r²SCAN+rVV10 predicts that the band of the Si-O stretch of O bonded to Si and Zn (one mode per cell) at the reacting site after the step O-SiMe3* + ZnEt2 → O-ZnEt* + SiMe3Et (earlier: SiMe3(NMe2) binds at O-H and loses NMe2 as HNMe2) on alpha-cristobalite SiO2 (101) surface carrying 4.9 × 10¹⁴ single silanols/cm² (in-plane cell area of 1.6 nm²) (remark: the product may have lower forms) has a mean internuclear distance r of the bonds taking part in the stretch of 1.582 Å and a k_∥ (Cartesian, interatomic, along the bond) of 33.2 eV/Å².
harmonic transition-state theory on r²SCAN+rVV10//rev-vdW-DF2 gives the reaction Ni(iPr-amd)2* → Ni(CH3CH(CH3)NC(CH2)NCH(CH3)CH3)(iPr-amd)* + H* on Ni/Si-terminated NiSi(111) precovered with 3.9 CH3 per nm² (1.54 nm² cell, iPr-amd: N,N'-diisopropylacetamidinate) (remark: the same calculation in rev-vdW-DF2 missed its lab check on clean surfaces' barriers; the surface itself rearranges; the layer rearranges into a higher form than its reference, and a lower one may exist; may be too fast, as any rise to the separated fragments isn't counted) a log₁₀ of the reaction probability per gas-surface collision at 300 °C, without blocking by the layer of -11.6.
r2SCAN predicts that the (30-34)[1-210] symmetric tilt grain boundary in hcp Hf (remark: not checked against measurements) has a W_sep (to plain, relaxed crystal faces) of 3.22 J/m² and a W_sep (perfect crystal, cleaved on the boundary planes) of 4.01 J/m².
optB86b-vdW on r²SCAN geometries gives Sb migration by the vacancy mechanism in Au in Fm-3m (on Au's site, paired with a vacancy of Au) (remark: not checked against measurements) an E_m (3D) of 0.64 eV, a maximum saddle-point energy of the dopant-moving jumps, with the lowest dopant–vacancy pair as zero of 0.47 eV and an E_b(solute–vacancy), with E_b > 0 for attraction of 0.19 eV.
r²SCAN-D4/SMD//B3LYP-D4 gives the cleavage of the Si–Cl bond in the Si(SiH3)3–Cl cluster model of halogen-etched silicon by OH⁻ in aqueous solution (explicit solvation by 6 further H2O, 1 mol dm⁻³ etchant, associative mechanism as an alternative to the lowest route found) (remark: this method missed its lab check; rough, as a constrained structure stands in for a saddle) a Δ‡G at 25 °C (greatest increase from the reactants or any preceding local minimum) of 31.9 kJ mol⁻¹.
HSE06 predicts that interstitial O near the interface of amorphous SiO2 on amorphous InGaZnO4 (5.1 Å into the amorphous InGaZnO4 from interface 1, bonded to 1 O at charge +2, bonded to 1 Ga + 1 In + 1 Zn at charge 0, Fermi level at the VBM of amorphous InGaZnO4, against O2 molecules) (remark: one site in one model; the defect moves or rebonds away from this site; not checked against measurements) has an E_form(q = 0) of 1.26 eV.
r²SCAN+rVV10 gives the etch step *Al + *OH + HF(g) + H2O(g) → *Al-F + H2O(g) + H2O(g) (HF turning OH into H2O, with H2O as the proton's relay) on hydroxylated α-Al2O3(1-102), with 4.1 terminal OH and 4.1 bridging OH per nm² (1.22 nm² cell) a zero-point contribution to the pre-reaction co-adsorption energy of the two molecules of 0.22 eV and a vibrational zero-point energy of the separated products relative to that of the separated reactants of 0.01 eV.
HSE06-D3(BJ)//r²SCAN+rVV10 with a CCSD(T) cluster correction gives the etch step (*Si)(*SiH)2SiBr + H2O(g) → (*Si)(*SiH)SiBr(OH) + *SiH2 (H2O breaking the Si-Si chain bond) on Si(110), with one H on each top Si atom (1.25 nm² cell) (remark: not checked against measurements) an initial-state adsorption energy E_ad (negative for binding) of -0.16 eV and a reaction energy from separated reactants to product of 0.71 eV.
r²SCAN+rVV10 on r²SCAN geometries gives a single Sb impurity atom in amorphous BN with sp² bonding (q = +3, E_F = E_g/2 above the VBM, average of the lowest-energy sites of all cells) (remark: not checked against measurements; the glass is a bond-switching model; the glass settled further in some cells) a heat of solution relative to bulk Sb of 4.23 eV and a solution energy relative to a free Sb atom of 1.44 eV.
rev-vdW-DF2 predicts that the band of the antisymmetric Mo-Cl stretch of Cl bonded to Mo and Ru (one mode per cell) at the reacting site after the step MoCl3* → MoCl2* + Cl* (earlier: MoCl5 dissociates at its bond to Cl, then the fragment gives Cl to the face) on clean Ru(0001) (in-plane cell area of 1.0 nm²) (remark: such values missed their lab check in r2SCAN+rVV10; other bonds also changed, which the equation doesn't show; the product may have lower forms) has a wave number (harmonic) of 345 cm^-1.
PBEsol ΔSCF on r²SCAN geometries predicts that C on As's site next to Te on As's site in zinc-blende AlAs in F-43m (charge 0, atom: Te with 4 Al at 2.67 to 2.77 Å, part of the defect) (remark: such values missed their lab check, which had only other elements; one k-point can split like atoms by about 0.3 eV) has a Te 3d BE shift referenced to the tellurium-on-arsenic defect with charge +1 of -0.36 eV.
HSE06 predicts that a Be vacancy paired with a Na-on-Be substitution in wurtzite BeO (in the energetically most favorable arrangement on its migration route) (remark: the pair may not be bound; not checked against measurements) has a relaxation volume ΔV_rel of the -3 charge state, Fermi energy at the valence band edge of 19.7 Å^3 and a relaxation volume (charge state -3, electron reservoir at the CBM) of -4.3 Å^3.
optB86b-vdW on r²SCAN geometries gives Pt diffusion by exchange with a vacancy in MoN (molybdenum nitride) in #62 (Mo-site substitution plus Mo vacancy, b < c < a cell convention, element-rich limits at the elemental phases or spontaneous vacancy onset, ignoring other compounds) (remark: the same calculation in r2SCAN missed its lab check; the perfect host can distort, which makes this less sure; a structure wasn't relaxed in its final electronic state; diffusion in real samples may be far faster) a Mo-rich activation energy for diffusion via equilibrium vacancies of 3.35 eV and a N-rich activation energy for diffusion via equilibrium vacancies of 2.28 eV.
LAK on r²SCAN geometries predicts that an O atom (bonded to 3 In and 1 Ga; 3.21 Å from the defect) at an O vacancy (charge 0; the missing O was bonded to 4 In; nearest metals In at 1.8 Å, In at 2.1 Å, In at 2.4 Å, In at 2.6 Å and In at 3.8 Å) in amorphous 3:1:1 indium-gallium-zinc oxide (remark: such values missed their lab check; a learned potential made the glass; the sign means little, as η is near 1) has a ¹⁷O quadrupolar coupling constant C_Q of 1.61 MHz.
r²SCAN+rVV10 predicts that Sb_1 on monolayer WS2 has a d_TS(ad–S), shortest, lowest-barrier hop of 3.58 Å, a vertical distance above the clean surface's outermost atom at the saddle of the minimum-barrier hop of 3.23 Å, a Bader charge at the saddle point for the most favorable hop of 0.06 e and a Hirshfeld spin moment (absolute value) of the diffusing adatom at the top of the lowest hopping barrier of 2.76 μ_B.
r2SCAN gives a Ta vacancy paired with an Au-on-Ta substitution in θ-TaN in #187 (in the energetically most favorable arrangement on its migration route) (remark: a rival form or path lies close; not checked against measurements) an algebraically smallest eigenvalue of P_ij, the elastic dipole tensor (positive if the crystal expands) of -18.1 eV, an intermediate principal elastic dipole component (sign convention: positive = expansive) of 6.7 eV and a P_1 (elastic dipole principal values ordered P_1 ≥ P_2 ≥ P_3, positive for dilatation of the crystal) of 7.3 eV.
HSE06 on r²SCAN geometries gives a Ga atom (bonded to 4 O; 2.39 Å from the defect) at interstitial H (charge +1; as a hydroxyl; nearest metals Ga at 2.4 Å, Ga at 2.5 Å, Ga at 2.6 Å, Zn at 2.9 Å and Zn at 3.1 Å) in non-crystalline Ga-Zn oxide of metal composition Ga:Zn = 1:1 (remark: such values missed their lab check; a learned potential made the glass; includes a lasting rearrangement of the glass) a gallium-71 quadrupolar coupling C_Q of -26.9 MHz.
RPBE at r²SCAN's lattice gives Al on La's site next to N on O's site in hexagonal La2O3 in P-3m1 (charge +4, at a 4-fold site of O, C1 symmetry, local vibrational mode: the highest of 6) (remark: its lab check passed, but had no case like this) a wave number within the harmonic approximation of 1135 cm^-1.
transition-state theory on RPBE predicts that a lone Y ad-atom on Co(0001) (remark: the same calculation in r2SCAN+rVV10 missed its lab check on barriers; only a scale, as the barrier is under 3 kT) has an adatom hop rate per path along the easy diffusion direction at 25 °C of 7.6e+10 s⁻¹, an adatom hop rate per path along the easy diffusion direction at 100 °C of 1.4e+11 s⁻¹, an adatom hop rate per path along the easy diffusion direction at 250 °C of 2.6e+11 s⁻¹ and an adatom hop rate per path along the easy diffusion direction at 400 °C of 3.8e+11 s⁻¹.
r²SCAN-D4/SMD//B3LYP-D4 with no outer waters gives the aqueous conversion of [CeCl2(OH)(H2O)4]⁺ (pentagonal bipyramidal, singlet) to [CeCl2(OH)(H2O)3]⁺ (octahedral, singlet) (stoichiometry completed with H₂O(l)) (remark: not checked against measurements) a standard Gibbs energy difference (products − reactants) at 25 °C of 19.6 kJ mol⁻¹.
r²SCAN on HSE06 geometries gives N on O's site next to Y on Hf's site in monoclinic HfO2 in P21/c (charge +3, spin 1/2, on the O site with 3 Hf at a mean 2.08 Å, about C1 symmetry, nucleus: N with 2 O at 1.34 to 1.36 Å, 2 Hf at 2.47 to 2.58 Å and 1 Y at 2.95 Å, part of the defect and with the most spin) a C_Q(¹⁴N) of 4.95 MHz and an atomic spin population (Voronoi partitioning) of 0.647 electrons.
r²SCAN on HSE06 geometries predicts that Pt on Al's site in wurtzite AlN in P63mc (charge -1, spin 1, about Cs symmetry, nucleus: Al with 4 N at 1.82 to 1.90 Å, 3.04 Å from the atom with the most spin, mean of 2 alike) (remark: the isotropic part lacks core polarization) has an a_iso(²⁷Al) of 6.69 MHz and a b(²⁷Al) = (A_∥ − A_iso)/2 of 0.55 MHz.
DLPNO-CCSD(T)/CBS//B3LYP-D4 plus ωB97M-V/SMD solvation predicts that the aqueous cleavage of the Al-O bond of Al(OH)2(H2O)-OAl(OH)2(H2O) (a cluster model of Al2O3) by acid hydrolysis with H3O⁺ (3 further explicit waters, etchant at 1 mol/L, hydrolysis) (remark: this method missed its lab check; includes the metal's uptake of water; the metal may hold too few waters; forms with a further bridge, which can be much lower, were left out) has a relative Gibbs energy of the post-reaction complex (25 °C, separated reactants as zero) of -24.4 kJ mol⁻¹.
ωB97M-V/SMD//B3LYP-D4 gives the second transition state for Si–O bond breaking in SiO2 wet etching by aqueous F⁻ (cluster model Si(OSiH3)(OH)2-OSiH3) (1 further explicit water, etchant at 1 mol/L, associative path; at this point: Si-O breaks) a Si-O WBO (bond to leaving group) of 0.20, an IAO atomic charge at the Si centre of 1.95 e and a leaving-oxygen IAO charge of -1.07 e.